Computed values

| compound | case | method | remark | ⁷¹Ga NMR quadrupolar coupling parameter C_Q [MHz] |
|---|---|---|---|---|
| amorphous InGaZnO4 | Ga atom (bonded to 4 O; 3.21 Å from the defect) at interstitial H (charge +1; as a hydroxyl; nearest metals Zn at 2.3 Å, Zn at 2.3 Å, Zn at 2.5 Å, In at 2.6 Å and Ga at 2.9 Å) | HSE06 on r2SCAN geometries | such values missed their lab check; a learned potential made the glass | 18.2 |